We ran HISS on an extra H atom placed interstitially in amorphous In-Ga-Sn-Zn oxide with In:Ga:Sn:Zn = 2:1:1:2 (remark: a learned potential made the glass; not checked against measurements) and found that its standard deviation across samples of the (+1/-1) charge transition level, using the most stable site for each charge state (hydride only for charge -1) is 0.19 eV.